Within r2SCAN + Boltzmann transport with a constant relaxation time, tetragonal Cu2TlTe2 (No. 139) (at the r2SCAN equilibrium geometry) (remark: this method missed its lab check on Hall coefficients for a constant mean free path; the mean Hall coefficient's sign depends on the scattering that is assumed; so anisotropic that a polycrystal's value can lie far from the mean) is found to have a normal Hall coefficient at 295 K (low field along a, negative for n-type conduction) of -2.65 ×10⁻¹⁰ m³/C, an ordinary Hall coefficient R0 in the low-field limit (T = 295 K, H ∥ c, negative for electrons) of 2.50 ×10⁻¹⁰ m³/C and a direction-averaged initial slope dρ_H/dB of the ordinary Hall resistivity at 295 K (negative if electron-like) of -0.934 ×10⁻¹⁰ m³/C.
YAuGe (P63mc) (r2SCAN structure) was studied in HSE06 (remark: its Fermi surface is small, so slight doping could change this greatly), where its Sharvin conductance per unit area through the (0001) plane equals 0.0309 ×10¹⁵ S/m², its Sharvin conductance per unit area through the (10-10) plane equals 0.0538 ×10¹⁵ S/m², its Sharvin conductance per unit area through the (11-20) plane equals 0.0551 ×10¹⁵ S/m² and its Sharvin conductance per unit area through the (10-11) plane equals 0.0502 ×10¹⁵ S/m².
Within rev-vdW-DF2, Al(Me-amd)(CH3)/Al3Sc(111) (Al/Sc termination) (Me-amd: N,N'-dimethylacetamidinate) is found to have a minimum Al(ads)-Al(surf) bond distance of 2.71 Å, a nearest surface Sc distance from adsorbate Al of 3.01 Å, a nearest surface Sc distance from adsorbate N of 2.44 Å, a r_max(Al–C), adsorbate-internal bonds of 2.42 Å, an Al–N bond distance in the adsorbate of 1.99 Å and a r_max(C–N), adsorbate-internal bonds of 1.47 Å.
Within r²SCAN, Co replacing Si at a (110) twin boundary in NiSi (MnP-type) (areal solute density 2.94 atoms/nm²) is found to have a min. Co-Si interatomic distance, d_min of 2.33 Å, a min. Co-Ni interatomic distance, d_min of 2.43 Å, a q_Bader(Co solute) of 0.09 e, a normal expansion relative to the clean grain boundary of -0.09 Å and a magnetic moment at the Co solute site of 1.56 μ_B.
Al(CH3)3* → Al(CH3)2* + CH3* on Al/Rh-terminated RhAl(110) was studied in r2SCAN+rVV10//rev-vdW-DF2 (remark: the same calculation in rev-vdW-DF2 missed its lab check; the top lies below the separated reactants or products), where its Ea from the adsorbed reactant equals -0.03 eV and its ETS relative to the gas-phase reactant equals -1.70 eV.
A suspended (11-20)-oriented film, 0.74 nm in thickness, of hexagonal Co (cobalt metal) (No. 194) (6-atomic-layer film with current flowing along [0001] at 300 K) was studied in PBEsol (remark: not checked against measurements), where its Sharvin conductance per unit width equals 9.41 G₀/nm, its G_ballistic/A equals 0.991 ×10¹⁵ S/m², its ballistic G/A as a fraction of the bulk value equals 0.714, its fraction of bulk conductivity at the same constant scattering time equals 0.785 and its relative contribution of the majority spin channel to the total ballistic conductance equals 47 %.
Co-substituted polar orthorhombic Hf0.5Zr0.5O2 with Co on 9.38% of cation sites and 4.69% of the O sites vacant to compensate it (cell and ions relaxed to zero stress, single Zr15Hf14Co3O61 SQS cell, single-domain state, 1 along the long axis, 3 along P measured from the fluorite phase) was studied in HSE06 (remark: not checked against measurements), where its stiffness coefficient C44 equals 65 GPa, its stiffness coefficient C55 equals 58 GPa and its stiffness coefficient C66 equals 87 GPa.
Within transition-state theory on r2SCAN+rVV10, the reaction Ru(EtCp)* + H2 → RuH(EtCp)* + H* (with that H on an atom that held the fragment) on β-Si3N4(0001) with 6.0 OH and 6.0 NH per nm², carrying the product of O-H* + Ru(EtCp)2 → O-Ru(EtCp)* + EtCpH (1.50 nm² cell, gas at 10 Pa) (remark: not checked against measurements; includes a rearrangement of the surface; the product can fall back, so it assumes a further step that takes 1 s; the slab has a lower form) is found to have a log10(r_net / s⁻¹) per site at 150 °C, competing reactions neglected of -11.6, a log10(r_net / s⁻¹) per site at 250 °C, competing reactions neglected of -11.5, a log10(r_net / s⁻¹) per site at 350 °C, competing reactions neglected of -11.4 and a log10(r_net / s⁻¹) per site at 450 °C, competing reactions neglected of -11.4.
Within HISS, V_O + 2 H near the a-SiO2/a-InGaZnO4 interface (d_int = 2.2 Å (in a-InGaZnO4, from interface #1)) (remark: one site in one model; the passivant doesn't stay bonded at the defect; includes a wider rearrangement of the stack; an unsure charge correction; not checked against measurements) is found to have a binding energy of 2 H relative to free atoms (positive = bound), with the Fermi level at the conduction band minimum of amorphous InGaZnO4 of 4.53 eV.
Within r²SCAN, an O vacancy near the interface of SiO2 on Si0.75Ge0.25(110) strained to Si (at a depth of 4.7 Å in amorphous SiO2 from interface 2, 2-fold coordinated by Si) (remark: one site in one model; the same calculation in HSE06 missed its lab check) is found to have a U_eff (q = +1) of -2.90 eV.
thermal ALD of Rh on Rh(211) from Rh(acac)(CO)2, then Al(CH3)3 (doses: 10 Pa for 2 s then 100 Pa for 10 s, with 5 s purges, acac: acetylacetonate) was studied in a mean-field microkinetic model on r2SCAN+rVV10//rev-vdW-DF2 (worse than guessing on published processes) (remark: this model missed its lab check; every site acts as a step edge in the model; the precursor already loosens a ligand as it lands; the model has no sink for the precursor's carbon, so any that stays limits growth; saturation is unsure, as dense layers rebuild the surface; the slab's lower magnetic state isn't used; no growth of Rh, with solid C favoured; that may be false, as this functional puts deposition too far uphill), where its net Rh growth per cycle at 100 °C equals 0.00 atoms/nm², its net Rh growth per cycle at 200 °C equals 0.00 atoms/nm², its net Rh growth per cycle at 300 °C equals 0.00 atoms/nm² and its net Rh growth per cycle at 400 °C equals 0.00 atoms/nm².
the gas-phase dissociative electron attachment e⁻ + Ru(acac)2 → Ru(acac)⁻ + acac (acac: acetylacetonato) was studied in ωB97M-V//ωB97X-D3(BJ) (remark: not checked against measurements), where its thermochemical threshold at 0 K equals 3.88 eV.
Within rev-vdW-DF2, the reaction 2 MoOCl4(g) + 7/4 Si2H6(g) → MoSi2(s) + MoO2Cl2(g) + 3/2 SiCl4(g) + 21/4 H2(g) (remark: this method missed its lab check, putting depositions too far uphill) is found to have an electronic energy of reaction of -5.65 eV, a reaction free energy at 200 °C with each gas at 1 bar of -7.66 eV, a reaction free energy at 300 °C with each gas at 1 bar of -8.04 eV and a reaction free energy at 400 °C with each gas at 1 bar of -8.42 eV.
electron-impact dissociative attachment of CH3CHF2 gas forming CH3CF2 and H⁻ (parent molecule: 1,1-difluoroethane) was studied in B2GP-PLYP-D3(BJ)//ωB97X-D3(BJ) (remark: not checked against measurements), where its thermochemical threshold at 0 K equals 3.67 eV.
Within LAK on r2SCAN geometries, an O atom (bonded to 1 In and 3 Zn; 3.59 Å from the defect) at an O vacancy (charge 0; the missing O was bonded to 1 In and 3 Zn; nearest metals In at 1.7 Å, Zn at 1.8 Å, Zn at 1.9 Å, Zn at 2.3 Å and Zn at 3.4 Å) in amorphous In-Zn-O with In:Zn = 1:3 (remark: such values missed their lab check; a learned potential made the glass) is found to have a ¹⁷O quadrupole coupling C_Q (eQV_zz/h) of 4.42 MHz.
Within LAK + Boltzmann transport with a constant relaxation time, CsCl-type HgLu (at the r2SCAN equilibrium geometry) (remark: the same calculation in r2SCAN missed its lab check on Hall coefficients for a constant mean free path) is found to have an ordinary low-field Hall coefficient RH at 295 K (negative for electrons) of 0.288 ×10⁻¹⁰ m³/C.